Calculated properties

Ge5Si3O16 in C2, (11-1) surface by r²SCAN → surface formation energy 1.07 J m⁻²
LiCuTe in F-43m, (100) surface by r2SCAN+rVV10 → surface formation energy 0.77 J m⁻²
CsRb2TlAt4 in R-3m, (02-21) surface by r2SCAN+rVV10 → surface formation energy 0.23 J m⁻²
TeS2 in P2/c, (012) surface by r2SCAN+D4 → surface formation energy 0.19 J m⁻²